crystal  space group  system  method  result
rhombohedral Ag₂Cu₃NiSn₂  #160  at 3 gigapascals  r²SCAN  electronic DOS in a window of about ±0.2 eV centered on the Fermi energy 0.304 states/eV per atom
orthorhombic Zr₄CN₃  #65  +1.5% biaxial strain in (001), no Poisson relaxation  PBEsol  electronic DOS in a window of about ±0.2 eV centered on the Fermi energy 0.294 states/eV per atom
orthorhombic VWN₂  #44  -  r2SCAN+rVV10  electronic DOS in a window of about ±0.2 eV centered on the Fermi energy 0.518 states/eV per atom; Fermi velocity averaged over the Fermi surface 3.920 10⁵ m/s
PdNiGe2  P21/m  -1.5% uniaxial strain along [010]  LDA  electronic DOS in a window of about ±0.2 eV centered on the Fermi energy 0.355 states/eV per atom